First-principles data

SrSc2FeO6 (R-3) by CHGNet 0.3.0 (machine-learned potential) → bulk modulus 96 GPa
hcp Cd (P63/mmc), at 3 GPa by rSCAN → calculated band gap 0.00 eV [experimental value: Cd (P63/mmc) at ambient pressure: band gap = 0 eV (a metal, no gap)]
TaRhNi4 (F-43m), -1% biaxial strain in the (111) plane by PBEsol → calculated band gap 0.00 eV
In3Al3P2As4 (P3m1) by MS1 → volume 24.9 Å³ per atom